Computed values

Calculations on PaNF (space group R-3m, no. 166) with r2SCAN yield an E(VB) − E(VB−1) in the spin channel of the valence-band maximum of 2.50 eV.
With r2SCAN, we obtain for intermetallic CaMg6Ag6 (space group Immm, no. 71) an average Bader charge of Ca of 1.36 e, an average Bader charge of Mg of 1.28 e and an average Bader charge of Ag of -1.51 e.